{"compound": "magnesium sulfide", "space_group": "#136", "method": "r2SCAN", "density of states effective mass for electrons [m0]": 0.30, "effective density of states in the conduction band at 300 K [per cm³]": 4e+18, "energy of the next conduction band above the lowest one [eV]": 1.10, "hole eff. mass [m0]": 1.7, "m*_DOS,h [m0]": 2.8, "effective density of states at the valence band edge at 300 K [per cm³]": 1.2e+20}
{"compound": "RbMnAs2O7", "space_group": "#2", "method": "r²SCAN+U", "density of states effective mass for electrons [m0]": 2.8, "effective density of states in the conduction band at 300 K [per cm³]": 1.2e+20, "E(next same-spin CB) − E(lowest CB) [eV]": 1.98, "hole eff. mass [m0]": 6.5, "m*_DOS,h [m0]": 7.1, "effective density of states at the valence band edge at 300 K [per cm³]": 4.7e+20}
{"compound": "MgAl2Te4", "space_group": "#82", "method": "r²SCAN+rVV10", "density of states effective mass for electrons [m0]": 1.3, "effective density of states in the conduction band at 300 K [per cm³]": 3.8e+19, "energy of the next conduction band above the lowest one [eV]": 0.03, "hole eff. mass [m0]": 0.99, "m*_DOS,h [m0]": 4.9, "effective density of states at the valence band edge at 300 K [per cm³]": 2.7e+20}
{"compound": "NaCdVCl6", "space_group": "#163", "method": "r²SCAN+U+rVV10", "density of states effective mass for electrons [m0]": 6.8, "effective density of states in the conduction band at 300 K [per cm³]": 4.4e+20, "E(next same-spin CB) − E(lowest CB) [eV]": 0.00, "hole eff. mass [m0]": 12, "m*_DOS,h [m0]": 15, "effective density of states at the valence band edge at 300 K [per cm³]": 1.5e+21}
{"compound": "Cd3VCl8", "space_group": "#166", "method": "r²SCAN+U+rVV10", "density of states effective mass for electrons [m0]": 0.41, "effective density of states in the conduction band at 300 K [per cm³]": 6.7e+18, "E(next same-spin CB) − E(lowest CB) [eV]": 0.60, "hole eff. mass [m0]": 20, "m*_DOS,h [m0]": 10, "effective density of states at the valence band edge at 300 K [per cm³]": 8e+20}
{"compound": "SrBiPuO6", "space_group": "#163", "method": "r2SCAN", "density of states effective mass for electrons [m0]": 19, "effective density of states in the conduction band at 300 K [per cm³]": 2.1e+21, "E(next same-spin CB) − E(lowest CB) [eV]": 0.00, "hole eff. mass [m0]": 4.8, "m*_DOS,h [m0]": 8.1, "effective density of states at the valence band edge at 300 K [per cm³]": 5.8e+20}
{"compound": "Rb2SrNpO4", "space_group": "#10", "method": "r2SCAN", "density of states effective mass for electrons [m0]": 16, "effective density of states in the conduction band at 300 K [per cm³]": 1.6e+21, "E(next same-spin CB) − E(lowest CB) [eV]": 0.07, "spin splitting between the conduction band edges [eV]": 0.40, "hole eff. mass [m0]": 10, "m*_DOS,h [m0]": 5.8}
{"compound": "MgCrF6", "space_group": "R-3", "method": "r²SCAN+U", "density of states effective mass for electrons [m0]": 4.3, "effective density of states in the conduction band at 300 K [per cm³]": 2.2e+20, "E(next same-spin CB) − E(lowest CB) [eV]": 2.93, "spin splitting between the conduction band edges [eV]": 1.59, "hole eff. mass [m0]": 11, "m*_DOS,h [m0]": 16}
{"compound": "Cd3AsBrCl2", "space_group": "#6", "method": "r²SCAN+rVV10", "density of states effective mass for electrons [m0]": 0.20, "effective density of states in the conduction band at 300 K [per cm³]": 2.3e+18, "energy of the next conduction band above the lowest one [eV]": 1.30, "hole eff. mass [m0]": 0.39, "m*_DOS,h [m0]": 1.0, "effective density of states at the valence band edge at 300 K [per cm³]": 2.5e+19}
{"compound": "Fr2KTlCl6", "space_group": "#225", "method": "r²SCAN+rVV10", "density of states effective mass for electrons [m0]": 0.60, "effective density of states in the conduction band at 300 K [per cm³]": 1.2e+19, "energy of the next conduction band above the lowest one [eV]": 3.12, "hole eff. mass [m0]": 3.8, "m*_DOS,h [m0]": 14, "effective density of states at the valence band edge at 300 K [per cm³]": 1.3e+21}
{"compound": "Cs2RbBr3", "space_group": "#164", "method": "r²SCAN+rVV10", "density of states effective mass for electrons [m0]": 0.38, "effective density of states in the conduction band at 300 K [per cm³]": 5.9e+18, "energy of the next conduction band above the lowest one [eV]": 1.26, "hole eff. mass [m0]": 4.0, "m*_DOS,h [m0]": 9.5, "effective density of states at the valence band edge at 300 K [per cm³]": 7.4e+20}
{"compound": "NbCoSn", "space_group": "#216", "method": "r2SCAN", "density of states effective mass for electrons [m0]": 3.1, "effective density of states in the conduction band at 300 K [per cm³]": 1.4e+20, "energy of the next conduction band above the lowest one [eV]": 0.09, "hole eff. mass [m0]": 1.2, "m*_DOS,h [m0]": 6.4, "effective density of states at the valence band edge at 300 K [per cm³]": 4.1e+20}
{"compound": "BiGaWO6", "space_group": "#163", "method": "r2SCAN", "density of states effective mass for electrons [m0]": 1.5, "effective density of states in the conduction band at 300 K [per cm³]": 4.5e+19, "energy of the next conduction band above the lowest one [eV]": 0.62, "hole eff. mass [m0]": 0.59, "m*_DOS,h [m0]": 0.57, "effective density of states at the valence band edge at 300 K [per cm³]": 1.1e+19}
{"compound": "Ca11Mn2N10", "space_group": "Cm", "method": "r2SCAN", "density of states effective mass for electrons [m0]": 2.7, "effective density of states in the conduction band at 300 K [per cm³]": 1.1e+20, "E(next same-spin CB) − E(lowest CB) [eV]": 0.08, "spin splitting between the conduction band edges [eV]": 0.59, "hole eff. mass [m0]": 5.2, "m*_DOS,h [m0]": 2.8}
{"compound": "Hg3NpSe2Cl6", "space_group": "#12", "method": "r²SCAN+rVV10", "density of states effective mass for electrons [m0]": 4.9, "effective density of states in the conduction band at 300 K [per cm³]": 2.7e+20, "E(next same-spin CB) − E(lowest CB) [eV]": 0.03, "spin splitting between the conduction band edges [eV]": 0.13, "hole eff. mass [m0]": 3.1, "m*_DOS,h [m0]": 3.3}
{"compound": "KMnBr2Cl", "space_group": "#123", "method": "r²SCAN+U+rVV10", "density of states effective mass for electrons [m0]": 0.34, "effective density of states in the conduction band at 300 K [per cm³]": 4.9e+18, "E(next same-spin CB) − E(lowest CB) [eV]": 0.39, "hole eff. mass [m0]": 1.5, "m*_DOS,h [m0]": 6.0, "effective density of states at the valence band edge at 300 K [per cm³]": 3.7e+20}
{"compound": "RbCaBiI6", "space_group": "#149", "method": "r²SCAN+rVV10", "density of states effective mass for electrons [m0]": 1.8, "effective density of states in the conduction band at 300 K [per cm³]": 5.9e+19, "energy of the next conduction band above the lowest one [eV]": 0.23, "hole eff. mass [m0]": 7.0, "m*_DOS,h [m0]": 11, "effective density of states at the valence band edge at 300 K [per cm³]": 8.6e+20}
{"compound": "Tl2ThU3O12", "space_group": "#166", "method": "r2SCAN", "density of states effective mass for electrons [m0]": 9.6, "effective density of states in the conduction band at 300 K [per cm³]": 7.4e+20, "energy of the next conduction band above the lowest one [eV]": 0.01, "hole eff. mass [m0]": 2.9, "m*_DOS,h [m0]": 5.4, "effective density of states at the valence band edge at 300 K [per cm³]": 3.1e+20}
{"compound": "chromium(III) fluoride", "space_group": "#221", "method": "r²SCAN+U", "density of states effective mass for electrons [m0]": 7.3, "effective density of states in the conduction band at 300 K [per cm³]": 4.9e+20, "E(next same-spin CB) − E(lowest CB) [eV]": 0.00, "hole eff. mass [m0]": 5.2, "m*_DOS,h [m0]": 23, "effective density of states at the valence band edge at 300 K [per cm³]": 2.7e+21}
{"compound": "Cs3NdSm2Te6", "space_group": "C2/m", "method": "r²SCAN+rVV10", "density of states effective mass for electrons [m0]": 1.2, "effective density of states in the conduction band at 300 K [per cm³]": 3.3e+19, "energy of the next conduction band above the lowest one [eV]": 0.27, "hole eff. mass [m0]": 0.54, "m*_DOS,h [m0]": 1.1, "effective density of states at the valence band edge at 300 K [per cm³]": 2.9e+19}
{"compound": "Hg(ClO3)(OH)", "space_group": "#57", "method": "r²SCAN+rVV10", "density of states effective mass for electrons [m0]": 1.8, "effective density of states in the conduction band at 300 K [per cm³]": 5.9e+19, "energy of the next conduction band above the lowest one [eV]": 0.15, "hole eff. mass [m0]": 3.5, "m*_DOS,h [m0]": 8.7, "effective density of states at the valence band edge at 300 K [per cm³]": 6.5e+20}
{"compound": "Rb3Bi2Cl9", "space_group": "#150", "method": "r²SCAN+rVV10", "density of states effective mass for electrons [m0]": 1.5, "effective density of states in the conduction band at 300 K [per cm³]": 4.4e+19, "energy of the next conduction band above the lowest one [eV]": 0.00, "hole eff. mass [m0]": 1.3, "m*_DOS,h [m0]": 2.3, "effective density of states at the valence band edge at 300 K [per cm³]": 8.8e+19}
{"compound": "half-Heusler GdPdBi", "method": "r²SCAN+rVV10", "density of states effective mass for electrons [m0]": 2.7, "effective density of states in the conduction band at 300 K [per cm³]": 1.1e+20, "E(next same-spin CB) − E(lowest CB) [eV]": 0.56, "hole eff. mass [m0]": 0.23, "m*_DOS,h [m0]": 0.56, "effective density of states at the valence band edge at 300 K [per cm³]": 1e+19}
{"compound": "C12H18O7", "space_group": "#2", "method": "r²SCAN+rVV10", "density of states effective mass for electrons [m0]": 6.0, "effective density of states in the conduction band at 300 K [per cm³]": 3.7e+20, "energy of the next conduction band above the lowest one [eV]": 0.24, "hole eff. mass [m0]": 14, "m*_DOS,h [m0]": 8.3, "effective density of states at the valence band edge at 300 K [per cm³]": 6e+20}
{"compound": "SrMgSn(PO4)2", "space_group": "#2", "method": "r2SCAN", "density of states effective mass for electrons [m0]": 3.8, "effective density of states in the conduction band at 300 K [per cm³]": 1.9e+20, "energy of the next conduction band above the lowest one [eV]": 0.65, "hole eff. mass [m0]": 2.8, "m*_DOS,h [m0]": 6.5, "effective density of states at the valence band edge at 300 K [per cm³]": 4.1e+20}
{"compound": "Sr6Fe(CN2)2N3", "space_group": "P21212", "method": "r2SCAN", "density of states effective mass for electrons [m0]": 1.8, "effective density of states in the conduction band at 300 K [per cm³]": 6.3e+19, "E(next same-spin CB) − E(lowest CB) [eV]": 0.00, "hole eff. mass [m0]": 2.7, "m*_DOS,h [m0]": 3.9, "effective density of states at the valence band edge at 300 K [per cm³]": 1.9e+20}
{"compound": "SrCaH4", "space_group": "Pnma", "method": "r2SCAN", "density of states effective mass for electrons [m0]": 1.3, "effective density of states in the conduction band at 300 K [per cm³]": 3.6e+19, "energy of the next conduction band above the lowest one [eV]": 0.00, "hole eff. mass [m0]": 1.8, "m*_DOS,h [m0]": 2.0, "effective density of states at the valence band edge at 300 K [per cm³]": 7.3e+19}
{"compound": "NaYAs2O7", "space_group": "#5", "method": "r2SCAN", "density of states effective mass for electrons [m0]": 0.52, "effective density of states in the conduction band at 300 K [per cm³]": 9.5e+18, "energy of the next conduction band above the lowest one [eV]": 2.30, "hole eff. mass [m0]": 4.6, "m*_DOS,h [m0]": 5.4, "effective density of states at the valence band edge at 300 K [per cm³]": 3.1e+20}
{"compound": "Ca2Ti3O8", "space_group": "#186", "method": "r2SCAN", "density of states effective mass for electrons [m0]": 5.3, "effective density of states in the conduction band at 300 K [per cm³]": 3.1e+20, "energy of the next conduction band above the lowest one [eV]": 0.00, "hole eff. mass [m0]": 6.9, "m*_DOS,h [m0]": 19, "effective density of states at the valence band edge at 300 K [per cm³]": 2.1e+21}
{"compound": "C11H16O2S5", "space_group": "#4", "method": "r²SCAN+rVV10", "density of states effective mass for electrons [m0]": 11, "effective density of states in the conduction band at 300 K [per cm³]": 9.3e+20, "energy of the next conduction band above the lowest one [eV]": 0.00, "hole eff. mass [m0]": 9.0, "m*_DOS,h [m0]": 8.5, "effective density of states at the valence band edge at 300 K [per cm³]": 6.2e+20}
{"compound": "RbHoMgBr6", "space_group": "#163", "method": "r²SCAN+rVV10", "density of states effective mass for electrons [m0]": 2.5, "effective density of states in the conduction band at 300 K [per cm³]": 9.7e+19, "energy of the next conduction band above the lowest one [eV]": 0.00, "hole eff. mass [m0]": 4.4, "m*_DOS,h [m0]": 9.3, "effective density of states at the valence band edge at 300 K [per cm³]": 7.1e+20}
{"compound": "Mn2GeI6", "space_group": "#162", "method": "r²SCAN+U+rVV10", "density of states effective mass for electrons [m0]": 3.1, "effective density of states in the conduction band at 300 K [per cm³]": 1.4e+20, "E(next same-spin CB) − E(lowest CB) [eV]": 0.00, "hole eff. mass [m0]": 1.6, "m*_DOS,h [m0]": 2.4, "effective density of states at the valence band edge at 300 K [per cm³]": 9.4e+19}